Calculated properties

[HSE] rhombohedral intermetallic MgLaPd2 (R-3m): calculated band gap = 0.00 eV
[GGA-PBEsol] IrGaAl4 (I41/amd), (010) surface, 8.4 Å film: WF = 4.51 eV
[HSE] orthorhombic Sr4Zn3Ge (strontium zinc germanide) (Pmm2), point defect Zn_i⁰, 32-atom cell, from the pure elements (remark: doubtful: it includes the strain energy of another functional's geometry): defect formation energy = 0.64 eV
[LDA] monoclinic intermetallic LaZn5Ga7 (C2) (remark: doubtful): DOS within ~0.4 eV of EF = 0.351 states/eV per atom
[PET-OMat-S (machine-learned potential)] tetragonal intermetallic CoPt2Cu (P4/mmm): elastic constant C44 = 97.00 GPa, VRH Poisson's ratio = 0.315, vL (polycrystal) = 4.325 km/s, speed of sound (shear waves, polycrystal) = 2.248 km/s, Debye temperature ΘD from the average sound velocity = 313.4 K
[r²SCAN] tetragonal intermetallic VCuAl (I4mm): DOS within ~0.4 eV of EF = 0.515 states/eV per atom
[r²SCAN] rhombohedral CaHgI2 (calcium mercury iodide) (R-3m), (11-20) surface, 19.7 Å film: ionization energy = 5.69 eV
[r²SCAN+SOC] tetragonal CdCu2GeTe4 (I-42m), point defect Ca_Cu, 1 in 8 (remark: doubtful: it includes the strain energy of another functional's geometry): ΔE_sub = -1.72 eV
[r²SCAN] orthorhombic intermetallic V6W5Mo(001) surface (Immm), 12.9 Å film: average nearest-neighbor distance ⟨dNN⟩ = 2.612 Å, slab thickness between the outermost nuclei = 10.78 Å, separation of the closest pair of atoms = 2.568 Å
[GGA-PBEsol] CuGeO3, neutral O vacancy (site 2 of 3) in a sheet, 30-atom cell (remark: not the ground state): total spin moment per cell = 4 Bohr magnetons, max. atomic spin moment ms = 0.603 Bohr magnetons
[HSE] tetragonal intermetallic Ti6MoCu (I4/mmm), point defect v_Cu⁰, 32-atom cell, from the pure elements (remark: doubtful: it includes the strain energy of another functional's geometry): defect formation energy = 1.72 eV
[HISS] hexagonal Zr6PdTe2 (zirconium palladium telluride) (P-62m), (10-10) surface, 13.3 Å film: calculated band gap = 0.00 eV
[rVV10] NbSeSI2 (P-1), sheet, 1 layer: electron effective mass = 0.98 mₑ
[HSEsol] monoclinic intermetallic Pd8Cu2In(100) surface (C2/m), 13.2 Å film (remark: doubtful: it includes the strain energy of another functional's geometry): E_surf = 1.78 J m⁻²
[HSE] hexagonal La2PdCuGe2 (lanthanum palladium copper germanide) (P-6m2), point defect Pd_i⁰, 24-atom cell: DOS within ~0.4 eV of EF = 0.382 states/eV per atom
[HSE] hexagonal intermetallic Nb2PdAl3 (P63/mmc), point defect Ti_Nb, 1 in 12: DOS within ~0.4 eV of EF = 0.322 states/eV per atom
[r²SCAN] AgCu2SnSe4 (I-42m), In substituting for Sn, 1 in 4: DOS within ~0.4 eV of EF = 0.550 states/eV per atom
[HSE] monoclinic Ba2In2Bi2P (barium indium bismuth phosphide) (C2/m), (010) surface, 6.5 Å film: calculated band gap = 0.00 eV
[GGA-PBEsol] NbPd4 (I4/m): DOS within ~0.2 eV of EF = 0.782 states/eV per atom, modulus of rigidity (Hill average) = 79.52 GPa, isotropic Young's modulus in the Voigt–Reuss–Hill (VRH) scheme = 212.7 GPa, elastic constant C11 = 304.7 GPa, elastic constant C12 = 158.1 GPa, elastic constant C13 = 187.6 GPa
[BEEF-vdW] monoclinic Zr2IrP (zirconium iridium phosphide) (P21/m): DOS within ~0.2 eV of EF = 0.727 states/eV per atom
[PBEsol+DMFT] cubic intermetallic MoMn2Ga (Fm-3m): maximum PM-phase persistent d-shell moment = 1.701 Bohr magnetons, highest instantaneous on-site magnetic moment of the d electrons = 2.611 Bohr magnetons, quasiparticle mass renormalisation = 3.246
[HSE] orthorhombic intermetallic Au3Ag (Cmmm), point defect Li_Ag, 1 in 8: ΔE_sub = -1.03 eV
[MS-PBEl] hexagonal intermetallic Zr5Pt3 (P63/mcm), point defect Hf_Zr (8-fold site), 1 in 20: DOS within ~0.4 eV of EF = 0.983 states/eV per atom
[B1WC] tetragonal Fr2MnCl4 (francium manganese chloride) (I4/mmm), point defect S_Cl (next to 1 Mn), 1 in 16: calculated width of the largest electronic gap close to EF = 2.176 eV, calculated electronic gap between occupied and empty levels = 1.459 eV, total spin moment per cell = 1 Bohr magnetons, max. atomic spin moment ms = 4.509 Bohr magnetons